DFT results

With r2SCAN + SOC, we obtain for Sr<sub>2</sub>AgSbO<sub>6</sub> (P2<sub>1</sub>/c) (remark: The undoped crystal's own electrons and holes change the coefficient by 10 μV/K or more up to 10¹⁸ per cm³ at 900 K, and the second set's often at heavier doping and lower temperature too. Those values hang on the gap, and on giving electrons and holes the same relaxation time. r2SCAN usually makes a gap too narrow. HSE06 gives these bands a gap of 2.50 eV) an intrinsic conductivity per unit relaxation time (σ/τ) at T = 900 K of 0.0021 ×10¹⁸ per Ω m s. With r2SCAN, we obtain for La<sub>6</sub>Mg<sub>22</sub>Al (Fm-3m) a lanthanum phonon band centre of 72 1/cm, a magnesium phonon band centre of 187 1/cm and an aluminum phonon band centre of 156 1/cm. With r2SCAN+U, we obtain for AgNiF<sub>6</sub> (P2<sub>1</sub>/c) a highest phonon frequency ω<sub>max</sub> of 598 1/cm, a highest zone-centre LO frequency of 598 1/cm, a mean phonon frequency of 282 1/cm, a Debye temperature θ<sub>D</sub> from the average phonon frequency of 540 K, a maximum phonon gap of 27 1/cm and a ZPE of 52.4 meV per atom. With r2SCAN, we obtain for gallium(II) oxide (P4<sub>1</sub>2<sub>1</sub>2) an average linear coefficient of thermal expansion (CTE) at 100 K of -2.3 10⁻⁶/K, an average linear coefficient of thermal expansion (CTE) at 200 K of -1.1 10⁻⁶/K, an average linear coefficient of thermal expansion (CTE) at 300 K of 0.0 10⁻⁶/K, an average linear coefficient of thermal expansion (CTE) at 400 K of 0.7 10⁻⁶/K, an average linear coefficient of thermal expansion (CTE) at 500 K of 1.2 10⁻⁶/K and an average linear coefficient of thermal expansion (CTE) at 700 K of 1.6 10⁻⁶/K.